- interface between a-BScO$_3$ and GaN: r2SCAN with hybrid band edges (remark: a learned potential made the glass) valence band discontinuity (barrier for holes from GaN into BScO$_3$) 1.29 eV
- interface between a-TiO$_2$ and 4H-SiC: r2SCAN with hybrid band edges (remark: a learned potential made the glass) valence band discontinuity (barrier for holes from 4H-SiC into TiO$_2$) 1.80 eV
- a-HfO$_2$ with a Be$_3$Hf metal gate: r2SCAN with HSE06 band edges (remark: a learned potential made the glass; doubtful) barrier height Φ$_{Bp}$ 4.15 eV
- a-HfO$_2$ with a Ba$_3$Be metal gate: r2SCAN with HSE06 band edges (remark: a learned potential made the glass; doubtful) barrier height Φ$_{Bp}$ 4.55 eV